Simulation summary

Task: estimate the transition-state theory with Eckart tunneling on PBE0-D3(BJ)//ωB97X-D3(BJ) result for the gas-phase silylation Pt(MeCp)(CH3)3 + Si2H6 → Pt(MeCp)(SiH3)(CH3)2 + SiH3CH3 (remark: not checked against measurements; part of the path wasn't followed, so the barrier may be higher; a far lower saddle may exist).
Answer: log10 of the bimolecular rate constant in cm³/(molecule·s) at 100 °C (high-pressure limit) -36.9, log10 of the bimolecular rate constant in cm³/(molecule·s) at 200 °C (high-pressure limit) -32.6, log10 of the bimolecular rate constant in cm³/(molecule·s) at 300 °C (high-pressure limit) -29.8 and log10 of the bimolecular rate constant in cm³/(molecule·s) at 400 °C (high-pressure limit) -27.7

Q: What does r2SCAN give for LiTaO3 (space group R3c) (LiNbO3-type structure, in shear on (0001) along [-1100], other stresses relaxed)?
A: The relative volume change at 1.4% shear strain is 0.0 %, the relative volume change at 3.5% shear strain is 0.1 %, the relative volume change at 7% shear strain is 0.4 %, the relative volume change at 10.5% shear strain is 1.0 % and the relative volume change at 14% shear strain is 1.9 %.